monoclinic ZnSbSe₂I (C2/m, No. 12) by SevenNet-0 (machine-learned potential) (remark: doubtful: it relaxed to a cell whose proportions differ from the given one's by over 8%) -> lowest zone-center optical phonon frequency (negative if imaginary) -62.90 cm-1